Ag₂B₂SeS₃ in C2 | r2SCAN meta-GGA | heat of formation: -0.28 eV/atom
Sr₂CaWO₆ in Pmmn | r2SCAN meta-GGA | net magnetic moment μ: 0.00 Bohr magnetons per atom
Cd4TeSeS2 in I-42m | G0W0 from r²SCAN (with r²SCAN's spin-orbit coupling added) | computed G0W0+SOC direct band gap: 1.68 eV | lowest direct bandgap relative to the fundamental bandgap (one-shot GW with spin-orbit interaction): 0.00 eV
BiInO₃ in Pna2₁ | Boltzmann equation in the hybrid HSE06 | relative weight of the Wigner coherence term in κ_lat at room temperature (BTE with the HSE06 hybrid functional): 27.36 % | anisotropy factor κ_lat(max)/κ_lat(min) at room temperature from the BTE with the HSE06 hybrid functional: 1.42 | smallest principal value of the HSE06 BTE lattice thermal conductivity tensor at room temperature: 1.57 W m-1 K-1 | mean relative phonon linewidth at room temperature (BTE, HSE06): 5.49 % | average lattice thermal conductivity at room temperature (HSE06): 1.94 W m-1 K-1